Calculated properties

Q: What does GGA-PBEsol give for InGaAsSb (R3m)?
A: The density of states N(E) averaged over approximately E$_F$ ± 0.2 eV is 0.112 states/eV per atom.

Task: estimate the r²SCAN result for W$_3$Ge$_2$Si$_4$ (Fmm2) (biaxial ε$_∥$ = +1.6%, (010) plane) (remark: doubtful).
Answer: density of states N(E) averaged over approximately E$_F$ ± 0.2 eV 0.104 states/eV per atom

Task: estimate the rev-vdW-DF2 result for an isolated sheet of NbMoS$_3$Se (-0.75% uniaxial strain along the shortest lattice vector).
Answer: density of states N(E) averaged over approximately E$_F$ ± 0.2 eV 0.486 states/eV per atom

Q: What does r²SCAN give for LaBe (Pm-3m)?
A: The density of states N(E) averaged over approximately E$_F$ ± 0.2 eV is 0.861 states/eV per atom and the ⟨v$_F$⟩ is 4.627 10⁵ m/s.

Q: What does GGA-PBEsol give for TaC (P63/mmc)?
A: The density of states N(E) averaged over approximately E$_F$ ± 0.2 eV is 0.415 states/eV per atom and the ⟨v$_F$⟩ is 6.362 10⁵ m/s.

Task: estimate the AM05 result for LiCoAs (P4/nmm).
Answer: density of states N(E) averaged over approximately E$_F$ ± 0.2 eV 0.795 states/eV per atom

Task: estimate the GGA-PBE result for RhCo2 (P-3m1) (+2% biaxial strain in the (0001) plane).
Answer: density of states N(E) averaged over approximately E$_F$ ± 0.2 eV 1.144 states/eV per atom, near-E$_F$ spin polarization -7.49 % and maximum spin magnetic moment on a single atom 1.690 Bohr magnetons

Q: What does GGA-PBE give for ordered Ir$_2$Si$_{0.5}$Ge$_{0.5}$ (P-6m2)?
A: The density of states N(E) averaged over approximately E$_F$ ± 0.2 eV is 0.489 states/eV per atom.

Task: estimate the LDA result for vanadium disulfide (VS$_2$) (P-3m1).
Answer: density of states N(E) averaged over approximately E$_F$ ± 0.2 eV 0.681 states/eV per atom and ⟨v$_F$⟩ 3.451 10⁵ m/s

Measurements on Sn (I41/amd) find a shear modulus of 18.4 GPa (cast) and a Young's modulus of 53.94 GPa (polycrystal, 298 K).
Q: What does GGA-PBEsol give for simple cubic tin?
A: The density of states N(E) averaged over approximately E$_F$ ± 0.2 eV is 0.566 states/eV per atom, the ⟨v$_F$⟩ is 13.42 10⁵ m/s, the Voigt–Reuss–Hill shear modulus is 13.57 GPa, the isotropic Young's modulus in the Voigt–Reuss–Hill (VRH) scheme is 37.62 GPa, the c$_{11}$ is 128.7 GPa and the c$_{12}$ is 18.17 GPa.

Task: estimate the GGA-PBEsol result for B2 NiMn (Pm-3m).
Answer: density of states N(E) averaged over approximately E$_F$ ± 0.2 eV 0.764 states/eV per atom, ⟨v$_F$⟩ 3.536 10⁵ m/s, near-E$_F$ spin polarization -64.16 %, maximum spin magnetic moment on a single atom 3.428 Bohr magnetons, orientationally averaged unscreened plasma frequency 5.586 eV and ρ × λ (directional average) 7.696 10⁻¹⁶ Ω m²

Q: What does r²SCAN give for ordered Zr$_{0.25}$Hf$_{0.75}$Si (Pm)?
A: The density of states N(E) averaged over approximately E$_F$ ± 0.2 eV is 0.213 states/eV per atom.

When unstrained Fe0.5Ni0.5 (alloy, Fm-3m) is measured, the ordered moment is 2.54 μB (single crystal, for Fe, 300 K, disordered, neutron scattering).
Q: What does GGA-PBEsol give for L10 FeNi (P4/mmm) (biaxial ε$_∥$ = -1%, (001) plane)?
A: The density of states N(E) averaged over approximately E$_F$ ± 0.2 eV is 0.648 states/eV per atom, the ⟨v$_F$⟩ is 4.531 10⁵ m/s, the near-E$_F$ spin polarization is -25.74 %, the maximum spin magnetic moment on a single atom is 2.493 Bohr magnetons, the E(ε) − E(0) is 2.333 meV/atom and the mean in-plane normal stress in the tension-positive convention is -3.050 GPa.

Task: estimate the LDA result for TiCu (P-6m2).
Answer: density of states N(E) averaged over approximately E$_F$ ± 0.2 eV 0.974 states/eV per atom and ⟨v$_F$⟩ 3.131 10⁵ m/s

Task: estimate the GGA-PBEsol result for ordered Sn$_{0.375}$Si$_{0.125}$Ge$_{0.5}$ (Amm2) (ε_[001] = +1.6%, uniaxial).
Answer: density of states N(E) averaged over approximately E$_F$ ± 0.2 eV 0.094 states/eV per atom

Q: What does GGA-PBE give for Fe$_6$GaSn (P4/mmm)?
A: The density of states N(E) averaged over approximately E$_F$ ± 0.2 eV is 0.506 states/eV per atom, the near-E$_F$ spin polarization is -64.06 % and the maximum spin magnetic moment on a single atom is 2.300 Bohr magnetons.